MgAg in R$\bar{3}$m, No. 166, -1.5% (0001) biaxial strain | PBEsol+SOC | D(E) averaged from about 0.2 eV below to about 0.2 eV above E$_F$ 0.320 states/eV per atom | mean Fermi speed 10.48 10⁵ m/s